Calculations on a neutral Ni-on-Pt antisite in ZrPtNi4 (F-43m) (24-atom cell, from the pure elements) with r²SCAN yield a formation energy of 1.30 eV.
With rVV10, we obtain for ZrPt2S3Se3 (P3m1) a density of states within about 0.4 eV of the Fermi level of 0.131 states/eV per atom.